Calculated properties

Crystal & Space group & System & Functional & Remark & Result \\
\hline
PbCoH3 & Cmcm & at 4 GPa & r²SCAN & - & density of states within about 0.2 eV of the Fermi energy 0.401 states/eV per atom \\
KMg2Ga & F-43m & - & rVV10 & - & density of states within about 0.2 eV of the Fermi energy 0.577 states/eV per atom; Fermi-surface average of vF 6.310 10⁵ m/s \\
Pt2Co3Fe5 & P4/mmm & -3% biaxial strain in the (001) plane, other dimensions held & PW91 & - & density of states within about 0.2 eV of the Fermi energy 0.717 states/eV per atom; spin polarization near EF -53.29 %; highest spin moment of any atom 2.888 Bohr magnetons \\
AlTc2 & I4/mmm & -2.25% uniaxial strain along [001], other dimensions held & GGA-PBE & - & density of states within about 0.2 eV of the Fermi energy 0.529 states/eV per atom; Fermi-surface average of vF 4.507 10⁵ m/s \\
Pt2Co3Re3 & Amm2 & - & GGA-PBE & - & density of states within about 0.2 eV of the Fermi energy 0.847 states/eV per atom; spin polarization near EF -10.07 %; highest spin moment of any atom 1.423 Bohr magnetons \\
AlPdYO4 & I4mm & - & RPBE & doubtful & density of states within about 0.2 eV of the Fermi energy 0.128 states/eV per atom \\
As2Te & P4/nmm & - & r²SCAN+D3(BJ) & - & density of states within about 0.2 eV of the Fermi energy 0.287 states/eV per atom \\
Hf2TaC2N & P-3m1 & - & WC & - & density of states within about 0.2 eV of the Fermi energy 0.250 states/eV per atom \\
Nb2CaSrO6 & Fm-3m & on the lattice of SrCaTi2O6 & GGA-PBEsol & - & density of states within about 0.2 eV of the Fermi energy 0.200 states/eV per atom \\
NbCo2Ti & P4/mmm & - & GGA-PBE & not the ground state & density of states within about 0.2 eV of the Fermi energy 1.042 states/eV per atom; Fermi-surface average of vF 2.810 10⁵ m/s; spin polarization near EF 45.31 %; highest spin moment of any atom 1.123 Bohr magnetons \\
SnCdLa2 & Amm2 & - & GGA-PBE & - & density of states within about 0.2 eV of the Fermi energy 1.339 states/eV per atom; Fermi-surface average of vF 1.799 10⁵ m/s \\
Ni2PdCo & Pmm2 & -2.4% biaxial strain in the (010) plane & GGA-PBEsol & - & density of states within about 0.2 eV of the Fermi energy 1.361 states/eV per atom; Fermi-surface average of vF 2.287 10⁵ m/s; spin polarization near EF -77.89 %; highest spin moment of any atom 1.769 Bohr magnetons; mean in-plane stress σ∥ (positive = tensile) -10.84 GPa \\
tungsten triselenide & P4/nmm & - & GGA-PBEsol & doubtful & density of states within about 0.2 eV of the Fermi energy 0.308 states/eV per atom \\
L12 yttrium trialuminide & Pm-3m & - & r²SCAN+rVV10 & - & density of states within about 0.2 eV of the Fermi energy 0.283 states/eV per atom; Fermi-surface average of vF 8.603 10⁵ m/s \\
PdCoFe2 & P-6m2 & - & GGA-PBE & - & density of states within about 0.2 eV of the Fermi energy 1.259 states/eV per atom; Fermi-surface average of vF 2.275 10⁵ m/s; spin polarization near EF -74.06 %; highest spin moment of any atom 2.714 Bohr magnetons; polarization-averaged intraband plasma energy 5.438 eV; intraband plasma frequency ωp (E ∥ ab) 5.830 eV \\
Fe4Zn4CO & Pmmm & - & GGA-PBEsol & - & density of states within about 0.2 eV of the Fermi energy 0.785 states/eV per atom; spin polarization near EF -53.70 %; highest spin moment of any atom 2.646 Bohr magnetons \\
NbSbI & R3m & - & r²SCAN & - & density of states within about 0.2 eV of the Fermi energy 0.960 states/eV per atom; Fermi-surface average of vF 2.743 10⁵ m/s \\
Fe3Mn & Pm-3m & +1.5% biaxial strain in the (001) plane, other dimensions held & GGA-PBE & doubtful & density of states within about 0.2 eV of the Fermi energy 1.734 states/eV per atom; Fermi-surface average of vF 2.578 10⁵ m/s; strain energy 9.718 meV/atom; mean in-plane stress σ∥ (positive = tensile) 8.744 GPa \\
GdRh3B & Pm-3m & +4.5% shear strain between [110] and [001] & LDA & - & density of states within about 0.2 eV of the Fermi energy 0.668 states/eV per atom; spin polarization near EF -0.18 %; highest spin moment of any atom 7.082 Bohr magnetons \\
NiAs-type nickel monotelluride & P6_3/mmc & +1% biaxial strain in the (0001) plane & PW91 & - & density of states within about 0.2 eV of the Fermi energy 0.610 states/eV per atom; Fermi-surface average of vF 4.883 10⁵ m/s; strain energy 2.328 meV/atom; mean in-plane stress σ∥ (positive = tensile) 1.652 GPa \\
CdPt2Sr2 & Immm & - & r²SCAN & - & density of states within about 0.2 eV of the Fermi energy 0.420 states/eV per atom \\
NbZrHfN3 & I4mm & +2% biaxial strain in the (001) plane & r²SCAN & - & density of states within about 0.2 eV of the Fermi energy 0.362 states/eV per atom; strain energy 18.24 meV/atom; mean in-plane stress σ∥ (positive = tensile) 12.34 GPa \\
TaGe2 & P6222 & +0.75% biaxial strain in the (0001) plane & GGA-PBE & - & density of states within about 0.2 eV of the Fermi energy 0.370 states/eV per atom \\
ordered Hf0.5Ti0.5N & P4/mmm & +1% biaxial strain in the (100) plane, other dimensions held & GGA-PBE & - & density of states within about 0.2 eV of the Fermi energy 0.413 states/eV per atom; Fermi-surface average of vF 7.324 10⁵ m/s \\